Calculated properties

formula	space group	system	functional	remark	rigid decohesion energy at an opening of 0.25 Å [J m⁻²]	rigid decohesion energy at an opening of 0.45 Å [J m⁻²]	rigid decohesion energy at an opening of 0.5 Å [J m⁻²]	rigid decohesion energy at an opening of 0.65 Å [J m⁻²]	rigid decohesion energy at an opening of 0.9 Å [J m⁻²]	rigid decohesion energy at an opening of 1.4 Å [J m⁻²]
Rh	No. 225	cleavage fracture on a (111) plane decorated with Sc_Rh substitutional defects, 4.0 Sc per nm² or 1 per 4 primitive cells of the plane, neutral cell, cut between atomic planes 2.19 Å apart	r²SCAN	r2SCAN probably overstates the clean faces' magnetism	0.396	1.000	1.161	1.638	2.357	3.389